First-principles data

DFT (PBEsol) predicts that AgBC₄P₂N₂ (space group Cmm2, no. 35) (remark: doubtful: the cell and its end members may not have kept one structure) has an energy of mixing ΔE_mix (reference states: AgBC₄N₄ and AgBC₄P₄, both in space group P4̄3m) of -33.87 meV per atom.